{"formula": "Zr4AuGaN2", "sg": "P-6m2", "xc": "r2SCAN+SOC", "calculated band gap [eV]": 0.00}
{"formula": "InAl2P2Sb", "sg": "Cm", "case": "-1.2% uniaxial strain along [100]", "xc": "PET-OMat-S (machine-learned potential)", "volume [Å³/atom]": 25.2}
{"formula": "CaLaAuCu", "sg": "F-43m", "xc": "MACE-MPA-0 (machine-learned potential)", "formation energy [eV/atom]": -0.47}
{"formula": "Sc2GaSi2", "sg": "P4/mbm", "xc": "DFT (PBEsol)", "bulk modulus [GPa]": 102}
{"formula": "In4NP2Sb", "sg": "P-4m2", "xc": "hybrid DFT (HSE06)", "formation energy [eV/atom]": -0.03}
{"formula": "ordered Ba0.5Ca0.5TiO3", "sg": "R3", "xc": "AM05", "mean electronic relative permittivity": 4.866, "long-wavelength refractive index (mean over directions)": 2.206, "birefringence (extraordinary less ordinary index)": -0.234}
{"formula": "K3InBr4", "sg": "I4/mmm", "xc": "DFT (LDA)", "mean electron effective mass [m_e]": 0.41}
{"formula": "CoNi2AgAl4", "sg": "P4/mmm", "xc": "HISS+SOC", "volume [Å³/atom]": 12.6}
{"formula": "Ga2Al2N3P", "sg": "Cmm2", "case": "(001)-plane biaxial strain: +1.5%", "xc": "TPSSh", "remark": "doubtful: the step to a band edge, which was taken from another method's bands, may not hold here", "calculated band gap [eV]": 0.77}
{"formula": "MgRuPdIn", "sg": "F-43m", "case": "(111)-plane biaxial strain: -2.4%", "xc": "r2SCAN+D3(BJ)", "volume [Å³/atom]": 15.2}
{"formula": "Pt2B", "sg": "P63/mmc", "xc": "AM05", "formation energy [eV/atom]": -0.23}
{"formula": "PtCo2", "sg": "Cmcm", "xc": "rev-vdW-DF2", "net magnetic moment [μB/atom]": 1.28}
{"formula": "LiPd2Si", "sg": "Fm-3m", "xc": "hybrid DFT (HSE06)", "volume [Å³/atom]": 12.8}
{"formula": "cubic perovskite BaMoO3", "sg": "Pm-3m", "case": "(001) in-plane biaxial strain of +3.6%, no out-of-plane cell relaxation", "xc": "DFT (r2SCAN)", "density of states within about 0.2 eV of the Fermi level [states/eV per atom]": 0.438, "energy relative to the unstrained cell [meV/atom]": 42.02, "mean in-plane stress, positive in tension [GPa]": 13.06}
{"formula": "Y2In2GaN5", "sg": "R-3m", "case": "(10-10)-plane biaxial strain: -1.5%", "xc": "hybrid DFT (HSE06)", "remark": "without LO-TO splitting", "highest zone-center phonon frequency [cm-1]": 628}
{"formula": "RhCu2", "sg": "Fd-3m", "xc": "DFT (r2SCAN)", "density [g/cm³]": 10.37, "mean distance to the nearest neighbour [Å]": 2.488, "lattice constant a [Å]": 6.654, "mean distance from the Rh site to its 16 nearest neighbours [Å]": 2.789}
{"formula": "SbLaO3", "sg": "R3m", "xc": "hybrid DFT (HSE06)", "formation energy [eV/atom]": -2.41}
{"formula": "In2GaP3", "sg": "I-4m2", "case": "(001)-plane biaxial strain: -2.25%", "xc": "hybrid DFT (HSE06)", "calculated smallest direct gap [eV]": 1.708}
{"formula": "Cs2NaIrCl6", "sg": "P-3m1", "xc": "DFT (r2SCAN)", "remark": "doubtful", "mean electron effective mass [m_e]": 1.56}
{"formula": "CaLa2TiO6", "sg": "C2/m", "xc": "DFT (PBEsol)", "lowest optical phonon at the zone centre (negative if imaginary) [cm⁻¹]": 37.00, "mean electronic relative permittivity": 5.225, "long-wavelength refractive index (mean over directions)": 2.286}
{"formula": "In3PAs2", "sg": "P3m1", "xc": "DFT (r2SCAN)", "formation energy [eV/atom]": -0.38}
{"formula": "InGa2B2As5", "sg": "R3m", "xc": "vdW-DF3-opt1", "calculated band gap [eV]": 0.00}
{"formula": "Ti2MnIr2CuGa2", "sg": "P-4m2", "xc": "HISS", "density of states within about 0.2 eV of the Fermi level [states/eV per atom]": 0.232}
{"formula": "TaNi5", "sg": "Cmmm", "xc": "optB86b-vdW", "remark": "doubtful: it includes the strain energy of another functional's geometry", "formation energy [eV/atom]": -0.25}